- Na4IrO5 (P-1): DFT (r2SCAN) average net Bader charge per Na atom 0.87 e, average net Bader charge per Ir atom 2.20 e, average net Bader charge per O atom -1.13 e
- HfZr3Zn4 (P4/mmm): DFT (r2SCAN) average net Bader charge per Hf atom 1.08 e, average net Bader charge per Zr atom 1.10 e, average net Bader charge per Zn atom -1.09 e
- Ti2FePd (P4/mmm): DFT (r2SCAN) average net Bader charge per Ti atom 1.28 e, average net Bader charge per Fe atom -1.23 e, average net Bader charge per Pd atom -1.33 e
- V2InC (R-3m): DFT (r2SCAN) average net Bader charge per V atom 1.20 e, average net Bader charge per In atom -0.53 e, average net Bader charge per C atom -1.86 e
- MnAgZn2 (Fm-3m): DFT (r2SCAN) average net Bader charge per Mn atom 0.55 e, average net Bader charge per Ag atom -0.50 e, average net Bader charge per Zn atom -0.03 e
- C11H10Cl2N2NiO (P-1): r2SCAN+rVV10 average net Bader charge per N atom -1.28 e, average net Bader charge per H atom 0.10 e, average net Bader charge per Ni atom 1.14 e, average net Bader charge per C atom 0.26 e, average net Bader charge per O atom -1.16 e, average net Bader charge per Cl atom -0.65 e
- Sr2ZnS3 (Pnma): DFT (r2SCAN) average net Bader charge per Sr atom 1.55 e, average net Bader charge per Zn atom 0.88 e, average net Bader charge per S atom -1.32 e
- Ba4SrO5 (I4/m): DFT (r2SCAN) average net Bader charge per Ba atom 1.48 e, average net Bader charge per Sr atom 1.55 e, average net Bader charge per O atom -1.49 e
- Sr3LaIn2 (Pmc21): DFT (r2SCAN) average net Bader charge per Sr atom 1.19 e, average net Bader charge per La atom 1.00 e, average net Bader charge per In atom -2.28 e
- LiTl2GeCl5 (Cmc21): r2SCAN+rVV10 average net Bader charge per Li atom 0.90 e, average net Bader charge per Tl atom 0.75 e, average net Bader charge per Ge atom 1.16 e, average net Bader charge per Cl atom -0.71 e
- Sr4Cu2Fe3O8Se2 (I4/mmm): DFT (r2SCAN) average net Bader charge per Sr atom 1.59 e, average net Bader charge per Cu atom 0.40 e, average net Bader charge per Fe atom 1.76 e, average net Bader charge per O atom -1.31 e, average net Bader charge per Se atom -0.96 e
- La2Ir (Cmc21): DFT (r2SCAN) average net Bader charge per La atom 1.05 e, average net Bader charge per Ir atom -2.09 e
- MoRh5In4 (P4/mmm): DFT (r2SCAN) average net Bader charge per Mo atom 0.80 e, average net Bader charge per Rh atom -0.68 e, average net Bader charge per In atom 0.65 e
- DyMn2Si2 (I4/mmm): DFT (r2SCAN) average net Bader charge per Dy atom 1.57 e, average net Bader charge per Mn atom 0.14 e, average net Bader charge per Si atom -0.93 e
- La6Pt2Se3S (C2/m): r2SCAN+rVV10 average net Bader charge per La atom 1.60 e, average net Bader charge per Pt atom -1.91 e, average net Bader charge per Se atom -1.42 e, average net Bader charge per S atom -1.52 e
- Cr3AlC (Pm-3m): DFT (r2SCAN) average net Bader charge per Cr atom 0.53 e, average net Bader charge per Al atom 0.33 e, average net Bader charge per C atom -1.91 e
- CaTaGe3 (P63/mmc): DFT (r2SCAN) average net Bader charge per Ca atom 1.42 e, average net Bader charge per Ta atom 0.93 e, average net Bader charge per Ge atom -0.78 e
- V6W5Ge (Immm): DFT (r2SCAN) average net Bader charge per V atom 0.77 e, average net Bader charge per W atom -0.73 e, average net Bader charge per Ge atom -0.94 e
- Ba2Pd3Ga5 (Ibam): DFT (r2SCAN) average net Bader charge per Ba atom 1.23 e, average net Bader charge per Pd atom -0.81 e, average net Bader charge per Ga atom -0.01 e
- Ni2IrZn (Pmm2): DFT (r2SCAN) average net Bader charge per Ni atom 0.06 e, average net Bader charge per Ir atom -0.54 e, average net Bader charge per Zn atom 0.41 e
- LaAc(BO3)2 (C2/c): DFT (r2SCAN) average net Bader charge per La atom 2.26 e, average net Bader charge per Ac atom 2.39 e, average net Bader charge per B atom 2.40 e, average net Bader charge per O atom -1.57 e
- RuMo2Se4 (P-1): DFT (r2SCAN) average net Bader charge per Ru atom 0.20 e, average net Bader charge per Mo atom 1.01 e, average net Bader charge per Se atom -0.56 e
- V5W4Pd (P4/mmm): DFT (r2SCAN) average net Bader charge per V atom 0.80 e, average net Bader charge per W atom -0.73 e, average net Bader charge per Pd atom -1.09 e
- Hf2PdSb3 (P-4m2): DFT (r2SCAN) average net Bader charge per Hf atom 1.56 e, average net Bader charge per Pd atom -0.69 e, average net Bader charge per Sb atom -0.81 e
- La4AgC (C2/c): DFT (r2SCAN) average net Bader charge per La atom 0.86 e, average net Bader charge per Ag atom -1.49 e, average net Bader charge per C atom -1.97 e
- RhPt (C2/m): DFT (r2SCAN) average net Bader charge per Rh atom 0.17 e, average net Bader charge per Pt atom -0.17 e
- W4Cr3 (I4/mmm): DFT (r2SCAN) average net Bader charge per W atom -0.20 e, average net Bader charge per Cr atom 0.27 e
- RbCdAlF6 (Imma): DFT (r2SCAN) average net Bader charge per Rb atom 0.93 e, average net Bader charge per Cd atom 1.52 e, average net Bader charge per Al atom 2.64 e, average net Bader charge per F atom -0.85 e
- Sc2GaAl2 (Amm2): DFT (r2SCAN) average net Bader charge per Sc atom 1.34 e, average net Bader charge per Ga atom -1.81 e, average net Bader charge per Al atom -0.43 e
- KP4N7 (Pnma): DFT (r2SCAN) average net Bader charge per K atom 0.87 e, average net Bader charge per P atom 3.65 e, average net Bader charge per N atom -2.21 e
- BaSrSnGe (Amm2): DFT (r2SCAN) average net Bader charge per Ba atom 1.15 e, average net Bader charge per Sr atom 1.33 e, average net Bader charge per Sn atom -1.17 e, average net Bader charge per Ge atom -1.31 e
- Sc2PtGe2 (C2/m): DFT (r2SCAN) average net Bader charge per Sc atom 1.57 e, average net Bader charge per Pt atom -1.61 e, average net Bader charge per Ge atom -0.77 e